Simulation summary

Task: estimate the ωB97M-V//ωB97X-D3(BJ) result for the gas-phase dissociative ionization e⁻ + AsMe2(NHMe) → AsMe(NHMe)⁺ + CH3 + 2 e⁻ (remark: not checked against measurements).
Answer: thermochemical threshold energy at 0 K 9.14 eV

Q: What does binary-encounter-Bethe (BEB) theory on Hartree-Fock orbitals with an ωB97M-V threshold give for gaseous ZrCl4(OH2) (name: aquatetrachlorozirconium) (remark: not checked against measurements; Hartree-Fock's electronic state may differ from DFT's)?
A: The total electron-impact ionization cross section at 100 eV is 17.4 Å², the total electron-impact ionization cross section at 200 eV is 13.7 Å², the total electron-impact ionization cross section at 500 eV is 8.01 Å² and the total electron-impact ionization cross section at 1000 eV is 4.85 Å².

Task: estimate the ωB97M-V/SMD//B3LYP-D4 result for Si–Si cleavage through H$_3$PO$_4$-assisted water attack on SiH(SiH$_3$)(OH)-SiH$_3$ (a molecular model of silicon) in aqueous solution (3 further explicit waters, etchant at 1 mol/L, associative path) (remark: this method missed its lab check).
Answer: electronic energy of the reactant complex relative to the separated reactants -39.7 kJ/mol, electronic energy of the first transition state relative to the separated reactants (Si-O forms and H transfer) 34.6 kJ/mol, electronic energy of the intermediate relative to the separated reactants (adduct) 33.5 kJ/mol, electronic energy of the second transition state relative to the separated reactants (Si-Si breaks and 2 H transfers) 49.2 kJ/mol and electronic energy of the product complex relative to the separated reactants -122.8 kJ/mol

Q: What does DFT (r2SCAN) give for the (111) interface with fcc Cu below and fcc Rh above (listed from the bottom up, matched at 13:12 surface cells, strained by up to 1.1%, each crystal's close-packed rows turned from the last one's by 16°) (remark: this method missed its lab check; an idealized interface; it has moments that may be an artifact)?
A: The work of adhesion (between the lower Cu and the upper Rh) is 3.27 J/m².

Task: estimate the PBEsol ΔSCF on r2SCAN+rVV10 geometries result for a surface Zr atom (bonded to 3 O and 4 F; 2.3 Å below the surface's top heavy atom; one of 3 alike) of fluorinated (-111) surface of monoclinic ZrO$_2$ with 18.0 F atoms per nm² (remark: its lab check passed, but had no case like this; the surface is metastable, as it has a lower form; less sure for a transition metal in a compound).
Answer: core-level Zr 3d5/2 binding-energy shift (relative to the substrate's own line) 0.84 eV

Task: estimate the rev-vdW-DF2 result for the reaction AlH(Cp)* → Al(Cp)* + H* on Al-terminated θ-CuAl2(001) (remark: this method puts whole depositions too far uphill).
Answer: reaction energy (each species adsorbed separately) 0.24 eV

Task: estimate the DFT (r2SCAN) result for 3.0×10²¹ cm⁻³ Te-doped SiC (polytype 4H, P63mc, Si-site dopant fraction 6.25%) (periodic array of neutral dopants, site beside 4 C (quasi-cubic), at the undoped r2SCAN lattice, site symmetry m) (remark: not checked against measurements).
Answer: lattice strain along c if the cell were freed 1.610 %, lattice strain perpendicular to c if the cell were freed 0.926 %, linear lattice strain per dopant density 3.82 Å³ and computed change in the band gap from the dopants' lattice strain alone -0.033 eV

Task: estimate the ωB97X-D3(BJ) result for gaseous GeOBr2 (name: dibromooxogermanium).
Answer: harmonic wavenumber (mode 1 of 6 in ascending order) 106 cm-1, harmonic wavenumber (mode 2 of 6 in ascending order) 175 cm-1, harmonic wavenumber (mode 3 of 6 in ascending order) 196 cm-1, harmonic wavenumber (mode 4 of 6 in ascending order) 308 cm-1, harmonic wavenumber (mode 5 of 6 in ascending order) 359 cm-1 and harmonic wavenumber (mode 6 of 6 in ascending order) 1019 cm-1